DFT results

HSE06 hybrid DFT run on Ag₂BeSnS₄ [I-4, No. 82], wavelength: 248 finished: HSE06 refractive index at 248 nm = 2.81, HSE06 birefringence at 248 nm = 0.192